Fe2P (P-62m) by BLYP -> elastic constant C33 264 GPa, elastic constant C44 77.0 GPa, elastic constant C66 78.8 GPa
MnV2O4 (Fd-3m) by r²SCAN -> elastic constant C33 215 GPa, elastic constant C44 66.0 GPa, elastic constant C66 66.0 GPa